Calculated properties

TaMn2 (#194) was studied in GGA-PBEsol, where its B0 equals 257 GPa.
CrHf15O32 (#1) was studied in r²SCAN, where its V/N equals 11.1 Å^3/atom.
Within r2SCAN+rVV10, Sr6Sb3O2 (#139) is found to have a calculated band gap Eg of 0.00 eV.
ScAsO3 (#160) was studied in G0W0 with the Bethe-Salpeter equation (from r2SCAN), where its lowest zero-momentum exciton energy EX (G0W0/BSE) equals 5.97 eV and its calculated Eb of the optical-gap exciton equals 0.76 eV.
Within r2SCAN+U+rVV10, Ni9O10 (P-1) is found to have a formation energy from the elements of -1.13 eV/atom.
Mg2SeS (#166) was studied in r2SCAN+U, scaled to measurement, where its Mn²⁺ emission energy (r2SCAN+U) equals 1.87 eV.
moganite (SiO2) was studied in r2SCAN+rVV10, where its calculated band gap Eg equals 6.63 eV. Measurements on SiO2 (amorphous, fused silica) find a band gap of 9.0 eV (298 K).
SrAu5Zn (#44) was studied in r²SCAN, where its formation energy from the elements equals -0.45 eV/atom.